- amorphous InGaZnO_x (In/Ga/Zn molar ratio 5/1/3), O atom (bonded to 3 In at 2.02 to 2.15 Å), defect-free, quenched sample 3: r2SCAN with semicore states (remark: such values missed their lab check; a learned potential made the glass) nuclear quadrupole coupling constant C_Q of ¹⁷O 4.76 MHz
- amorphous indium-gallium oxide (1:2 In:Ga), O atom (bonded to 2 In and 1 Ga; 3.87 Å from the defect) at an O vacancy holding one H (charge -1; as H on metal; the missing O was bonded to 2 In and 2 Ga; nearest metals Ga at 1.9 Å, Ga at 2.4 Å, In at 2.5 Å, In at 2.6 Å and In at 2.7 Å): LAK on r2SCAN geometries (remark: such values missed their lab check; a learned potential made the glass; metals trap two of the electrons, and in HSE06 such forms are almost never as stable as charge +1) nuclear quadrupole coupling constant C_Q of ¹⁷O 5.33 MHz
- amorphous indium-zinc oxide (1:3 In:Zn), O atom (bonded to 1 In and 3 Zn; 3.40 Å from the defect) at an O vacancy holding one H (charge +1; as H on metal; the missing O was bonded to 1 In and 3 Zn; nearest metals Zn at 1.9 Å, Zn at 2.0 Å, In at 2.3 Å, Zn at 2.4 Å and Zn at 3.1 Å): HSE06 on r2SCAN geometries (remark: such values missed their lab check; a learned potential made the glass) nuclear quadrupole coupling constant C_Q of ¹⁷O 3.20 MHz
- a-InGaZnO₄ at a low density of 5.53 g/cm³, O atom (bonded to 1 In, 1 Ga and 2 Zn; 3.51 Å from the defect) at interstitial H (charge +1; as a hydroxyl; nearest metals In at 2.6 Å, In at 2.6 Å, Ga at 2.8 Å, Zn at 3.1 Å and In at 3.1 Å): HSE06 on r2SCAN geometries (remark: such values missed their lab check; a learned potential made the glass; includes a lasting rearrangement of the glass) nuclear quadrupole coupling constant C_Q of ¹⁷O 3.29 MHz
- amorphous InGaZnO_x (In/Ga/Zn molar ratio 4/1/1), O atom (bonded to 4 In; 3.31 Å from the defect) at interstitial H (charge -1; as H on metal; nearest metals In at 1.9 Å, Zn at 2.0 Å, In at 2.0 Å, Ga at 3.2 Å and In at 3.5 Å): LAK on r2SCAN geometries (remark: such values missed their lab check; a learned potential made the glass; usually not the lowest form at this charge) nuclear quadrupole coupling constant C_Q of ¹⁷O 2.44 MHz
- amorphous InGaZnO_x (In/Ga/Zn molar ratio 5/1/6), O atom (bonded to 1 In, 1 Ga and 2 Zn; 2.42 Å from the defect) at an O vacancy (charge +2; the missing O was bonded to 2 In and 2 Zn; nearest metals Zn at 2.3 Å, In at 2.4 Å, Zn at 2.5 Å, In at 2.6 Å and Zn at 3.0 Å): LAK on r2SCAN geometries (remark: such values missed their lab check; a learned potential made the glass; the sign means little, as η is near 1) nuclear quadrupole coupling constant C_Q of ¹⁷O 2.47 MHz
- amorphous InGaZnO_x (In/Ga/Zn molar ratio 4/2/3), O atom (bonded to 4 In; 3.88 Å from the defect) at an O vacancy holding two H (charge +2; as one H on metal and a hydroxyl; the missing O was bonded to 4 In; nearest metals In at 2.1 Å, In at 2.3 Å, In at 2.6 Å, In at 2.6 Å and In at 3.3 Å): HSE06 on r2SCAN geometries (remark: such values missed their lab check; a learned potential made the glass) nuclear quadrupole coupling constant C_Q of ¹⁷O 3.41 MHz
- amorphous InGaZnO_x (In/Ga/Zn molar ratio 1/4/1), O atom (bonded to 1 In, 1 Ga and 2 Zn; 2.65 Å from the defect) at an O vacancy holding one H (charge -1; as H on metal; the missing O was bonded to 1 In and 2 Ga; nearest metals Ga at 1.5 Å, In at 1.6 Å, Ga at 2.3 Å, Ga at 3.3 Å and Zn at 3.6 Å): HSE06 on r2SCAN geometries (remark: such values missed their lab check; a learned potential made the glass; metals trap two of the electrons, and in HSE06 such forms are almost never as stable as charge +1) nuclear quadrupole coupling constant C_Q of ¹⁷O 2.38 MHz
- amorphous In-Ga-Zn oxide (In:Ga:Zn = 3:1:1), O atom (bonded to 2 In, 1 Ga and 1 Zn; 3.67 Å from the defect) at interstitial H (charge -1; as a hydroxyl; nearest metals In at 2.5 Å, Zn at 2.7 Å, In at 2.7 Å, In at 2.8 Å and Zn at 3.1 Å): HSE06 on r2SCAN geometries (remark: such values missed their lab check; a learned potential made the glass; it may ionize in a larger cell; metals trap two of the electrons, and in HSE06 such forms are almost never as stable as charge +1) nuclear quadrupole coupling constant C_Q of ¹⁷O 2.07 MHz
- amorphous InGaZnO_x (In/Ga/Zn molar ratio 2/1/2), O atom (bonded to 3 In and 1 Zn; 3.81 Å from the defect) at an O vacancy (charge 0; the missing O was bonded to 3 In and 1 Ga; nearest metals Ga at 1.6 Å, In at 1.9 Å, In at 2.4 Å, In at 2.4 Å and Ga at 3.5 Å): LAK on r2SCAN geometries (remark: such values missed their lab check; a learned potential made the glass) nuclear quadrupole coupling constant C_Q of ¹⁷O -1.57 MHz
- amorphous InGaZnO_x (In/Ga/Zn molar ratio 10/1/1), O atom (bonded to 4 In at 2.12 to 2.30 Å) (the lower in coupling of 2 such), defect-free, quenched sample 4: r2SCAN with semicore states (remark: such values missed their lab check; a learned potential made the glass) nuclear quadrupole coupling constant C_Q of ¹⁷O 1.34 MHz
- amorphous InGaZnO_x (In/Ga/Zn molar ratio 2/2/1), O atom (bonded to 4 In; to 2 In and 1 Zn without the defect; 3.47 Å from the defect) at interstitial H (charge -1; as a hydroxyl; nearest metals In at 2.5 Å, Zn at 2.5 Å, In at 2.9 Å, Zn at 3.0 Å and In at 3.2 Å): DFT (r2SCAN) (remark: such values missed their lab check; a learned potential made the glass; metals trap two of the electrons, and in HSE06 such forms are almost never as stable as charge +1; includes a lasting rearrangement of the glass) nuclear quadrupole coupling constant C_Q of ¹⁷O -1.41 MHz, ηQ 0.86
- amorphous InGaZnO_x (In/Ga/Zn molar ratio 1/3/2), O atom (bonded to 1 In and 2 Ga; 1.89 Å from the defect) at interstitial H (charge -1; as a hydroxyl; nearest metals Zn at 2.6 Å, Ga at 2.6 Å, Ga at 2.7 Å, In at 3.3 Å and In at 3.3 Å): DFT (r2SCAN) (remark: such values missed their lab check; a learned potential made the glass; metals trap two of the electrons, and in HSE06 such forms are almost never as stable as charge +1) nuclear quadrupole coupling constant C_Q of ¹⁷O 3.39 MHz, ηQ 0.41
- amorphous In-Ga-Zn oxide (In:Ga:Zn = 1:3:6), O atom (of a hydroxyl; neighbours Ga at 1.91 Å (which has 5 O), In at 2.23 Å (6 O), Zn at 2.24 Å (6 O); H at 0.994 Å; 0.99 Å from the defect) at interstitial H (charge +1; as a hydroxyl; nearest metals Ga at 2.3 Å, Zn at 2.5 Å, In at 2.6 Å, In at 2.9 Å and Ga at 2.9 Å): DFT (r2SCAN) (remark: such values missed their lab check; a learned potential made the glass) nuclear quadrupole coupling constant C_Q of ¹⁷O -5.40 MHz, ηQ 0.54
- amorphous InGaZnO_x (In/Ga/Zn molar ratio 2/3/1), O atom (bonded to 2 In and 1 Ga; 3.33 Å from the defect) at an O vacancy holding one H (charge +1; as H on metal; the missing O was bonded to 1 In and 2 Ga; nearest metals Ga at 1.7 Å, In at 2.0 Å, Ga at 2.8 Å, Ga at 2.9 Å and Ga at 3.3 Å): LAK on r2SCAN geometries (remark: such values missed their lab check; a learned potential made the glass) nuclear quadrupole coupling constant C_Q of ¹⁷O 5.14 MHz
- amorphous gallium-zinc oxide (5:1 Ga:Zn), O atom (bonded to 4 Ga at 1.89 to 2.10 Å), defect-free, quenched sample 2: LAK on r2SCAN geometries (remark: such values missed their lab check; a learned potential made the glass) nuclear quadrupole coupling constant C_Q of ¹⁷O 2.84 MHz
- amorphous indium-gallium oxide (1:1 In:Ga), O atom (bonded to 3 In and 1 Ga at 1.88 to 2.56 Å), defect-free, quenched sample 1: DFT (r2SCAN) (remark: such values missed their lab check; a learned potential made the glass) nuclear quadrupole coupling constant C_Q of ¹⁷O 4.01 MHz, ηQ 0.35
- a-In₂O₃, O atom (bonded to 3 In; 1.48 Å from the defect) at an O vacancy holding one H (charge +1; as H on metal; the missing O was bonded to 3 In; nearest metals In at 1.6 Å, In at 2.2 Å, In at 2.4 Å, In at 3.1 Å and In at 3.8 Å): HSE06 on r2SCAN geometries (remark: such values missed their lab check; a learned potential made the glass; includes a lasting rearrangement of the glass) nuclear quadrupole coupling constant C_Q of ¹⁷O 5.72 MHz
- amorphous InGaZnO_x (In/Ga/Zn molar ratio 2/1/1), O atom (bonded to 3 In and 1 Ga; 2.74 Å from the defect) at interstitial H (charge -1; as a hydroxyl; nearest metals Zn at 2.3 Å, In at 2.6 Å, In at 2.7 Å, In at 3.0 Å and In at 3.0 Å): HSE06 on r2SCAN geometries (remark: such values missed their lab check; a learned potential made the glass; it may ionize in a larger cell; metals trap two of the electrons, and in HSE06 such forms are almost never as stable as charge +1) nuclear quadrupole coupling constant C_Q of ¹⁷O 1.23 MHz
- amorphous InGaZnO_x (In/Ga/Zn molar ratio 1/1/2), O atom (bonded to 1 In, 1 Ga and 1 Zn at 1.96 to 2.14 Å), defect-free, quenched sample 3: DFT (r2SCAN) (remark: such values missed their lab check; a learned potential made the glass) nuclear quadrupole coupling constant C_Q of ¹⁷O 4.50 MHz, ηQ 0.27